Simulation summary

C40 HfSn₂ | PBEsol | formation energy per atom: -0.38 eV per atom
ordered Cs₁.₅K₀.₅PbO₃ [Pm] | PBE+D3 (remark: doubtful) | harmonic average of the effective mass of holes over crystal directions: 2.289 mₑ